Calculated properties

Calculations on barium manganese cobalt phosphide (BaMnCoP₂) (I4̄m2) with PBEsol+DMFT yield a long-time d-shell moment in the paramagnet (maximum over sites) of 0.484 μ_B, a largest instantaneous d-shell magnetic moment of 1.996 μ_B and a mass enhancement factor of 1.420.

With HSE06, we obtain for CaMgPd2O6 (Amm2) a crystal density of 5.905 g/cm^3, an average distance from each atom to its closest neighbor of 2.017 Å, an a of 7.196 Å, a cell length b of 3.023 Å, a c of 9.650 Å and an average of the 8 shortest interatomic distances from the Mg site of 2.305 Å.

Calculations on CdAlAsSe (R3m) (-2% biaxial strain in the (0001) plane) with HSE06 yield a calculated band gap of 1.95 eV.

Calculations on Al₃PAsSb (Cm) (at p = 0.5 GPa) with DD-RSH-CAM yield a calculated lowest direct bandgap of 1.471 eV.

With r2SCAN, we obtain for copper arsenide (Cu₂As) (P4/nmm) an enthalpy of formation of 0.01 eV per atom.

Calculations on Nb3AsP2 (P-6m2) with PET-OMat-S (machine-learned potential) yield an elastic stiffness c44 of 168.5 GPa, a Poisson's ratio (Voigt–Reuss–Hill average) of 0.242, an isotropic aggregate VP of 6.853 km/s, a polycrystalline transverse sound velocity of 3.998 km/s and a θD from the mean sound velocity of 516.3 K.

Calculations on CuYBC (P4/nmm) with PBEsol yield an enthalpy of formation of -0.39 eV per atom.

With MS-B86bl, we obtain for the Zr-Ag-Al compound Zr₂AgAl (P4/mmm) (+1% uniaxial strain parallel to [110]) a volume per atom of 19.5 A^3/atom.